First-principles data

## a-InGaZnO₄ at a low density of 5.53 g/cm³, O atom (bonded to 2 In and 1 Ga at 1.85 to 2.35 Å), defect-free, quenched sample 5
LAK on r2SCAN geometries results
remark: such values missed their lab check; a learned potential made the glass
¹⁷O NMR quadrupolar coupling parameter C_Q: 5.60 MHz